DFT results

formula; symmetry; case; method; remark; result
Rh₂Re; Immm; -; PET-OMat-S (machine-learned potential); without LO-TO splitting; highest zone-center phonon frequency 232 cm⁻¹
Hf5Pt3; P-4m2; on the lattice of Ti5Pt3; r²SCAN; -; lowest optical phonon at the zone centre (negative if imaginary) 98.56 cm⁻¹